Ba2Cd3AgGe4 in No. 21 | PET-MAD-S 1.6 (machine-learned potential) | lowest optical phonon at the zone centre (negative if imaginary): 30.58 cm⁻¹
SnGe2C in No. 160, at p = 2 GPa | GGA-PBEsol | volume: 18.8 Å³ per atom
Na2Tl3Br5 in No. 12 | MACE-MPA-0 (machine-learned potential) (remark: without LO-TO splitting) | highest zone-center phonon: 143 cm⁻¹
scheelite-type BaWO4 in I41/a, at 6 GPa | WC | volume: 15.3 Å³ per atom
In3AuO6 in P-1 | r2SCAN+D3(BJ) | electron effective mass: 0.23 electron masses
CdPbSnS3 in No. 31 | r²SCAN | hole mass (harmonic mean over directions): 0.447 m_e | shear modulus (Hill average): 20.44 GPa | Young's modulus (Hill average): 52.61 GPa | highest zone-centre vibration of the computed cell: 266.0 cm⁻¹ | energy of mixing from Pb2SnS3 and Cd2SnS3 in the Pmmn structure: -6.564 meV/atom | Poisson's ratio (Hill average): 0.287
InGa3NP2As in Pmm2, -1.5% biaxial strain in the (001) plane | MACE-MPA-0 (machine-learned potential) | energy relative to the unstrained cell: 2.833 meV/atom | mean in-plane stress, positive in tension: -1.509 GPa
SbNS2F6 in No. 12 | r2SCAN+D3(BJ) (remark: without LO-TO splitting) | highest zone-center phonon: 1555 cm⁻¹
CsYIn2Cl6 in No. 146 | HSE | theoretical band gap: 4.47 eV
ZnGa6SnN8 in No. 111 | r²SCAN | volume: 11.9 Å³ per atom
CdZn3O4 in No. 160, -2.4% isotropic strain within the (11-20) plane | r²SCAN | mean in-plane stress, positive in tension: -4.164 GPa
LiRhS2 in No. 166 | r²SCAN | formation energy: -0.94 eV per atom
zirconium diselenide in No. 166 | r2SCAN+D3(BJ) (remark: without LO-TO splitting) | highest zone-center phonon: 265 cm⁻¹
KAgSnF6 in No. 149 | mTASK | electron effective mass: 0.88 electron masses
tetragonal molybdenum dioxide | PBEsol+SOC | magnetic moment: 0.64 μB per atom
copper(II) sulfide in No. 186 | r²SCAN | density: 4.602 g/cm³ | mean distance to the nearest neighbour: 2.235 Å | lattice constant a: 3.632 Å | lattice constant c: 24.16 Å | mean distance from the Cu site to its 4 nearest neighbours: 2.238 Å; vs experiment: CuS (covellite, P63/mmc): density = 4.682 g/cm³ (X-ray)
SrPdH6 in No. 166, uniaxial strain ε = -1.5% along [0001] | r²SCAN | lowest optical phonon at the zone centre (negative if imaginary): 89.53 cm⁻¹ | mean electronic relative permittivity: 4.891 | long-wavelength refractive index (mean over directions): 2.212 | birefringence (extraordinary less ordinary index): 0.059
NbVN in No. 129 | HSE | bulk modulus: 297 GPa
BaCrNiAs2 in No. 119 | r²SCAN (remark: doubtful) | magnetic moment: 0.40 μB per atom
TiVGe in No. 129 | GGA-PBEsol | formation energy: -0.64 eV per atom
CdHgS2 in No. 122, +1.5% isotropic strain within the (100) plane | HSE | theoretical band gap: 1.13 eV
MgSnSi2Sb4 in No. 82 | GGA-PBEsol | theoretical band gap: 0.00 eV
TiSnPtSe6 in No. 149 | vdW-DF2 | theoretical band gap: 0.00 eV
lanthanum yttrium oxide in No. 187 | MS0 | volume: 20.5 Å³ per atom